Al5RuCoTa [Pmm2, orthorhombic] was studied in MACE-MPA-0 (machine-learned potential) (remark: doubtful: it relaxed to a cell whose proportions differ from the given one's by over 8%), where its shear modulus (Hill average) equals 36.39 GPa, its Young's modulus (Hill average) equals 101.5 GPa, its Poisson's ratio (Hill average) equals 0.395, its longitudinal speed of sound in a polycrystal equals 5.531 km/s, its transverse speed of sound in a polycrystal equals 2.302 km/s and its elastic Debye temperature equals 318.8 K.

RhAuSe2 [P63/mmc, hexagonal] was studied in r²SCAN, where its elastic constant C33 equals 277.5 GPa, its elastic constant C44 equals 12.63 GPa, its Poisson's ratio (Hill average) equals 0.369, its longitudinal speed of sound in a polycrystal equals 3.894 km/s, its transverse speed of sound in a polycrystal equals 1.775 km/s and its elastic Debye temperature equals 212.6 K.

Within HSE06, BaRbAs [P-62m, hexagonal] (same cell size and shape as KBaAs) is found to have a computed smallest direct gap of 0.942 eV.

carbon tetraiodide [I-42m, tetragonal] was studied in r²SCAN, where its electron effective mass equals 0.91 m_e.

Within r²SCAN+rVV10, C5H13O3P [P21/c, monoclinic] (at 2 gigapascals) is found to have an electron effective mass of 0.74 m_e.

Within vdW-DF3-opt1, SnFeSc3 [Pm-3m, cubic] is found to have a density of states within about 0.2 eV of the Fermi level of 0.730 states/eV per atom.

Within HISS, indium monoselenide [C2/m, monoclinic] (uniaxially strained by +2% along [100], zero transverse strain) is found to have a computed band gap of 2.21 eV. In the lab, unstrained InSe (hexagonal) shows a band gap of 1.32 eV (30 K).

SrMg5 [P6/mmm] was studied in BLYP (remark: without LO-TO splitting), where its highest zone-center phonon equals 276 cm-1.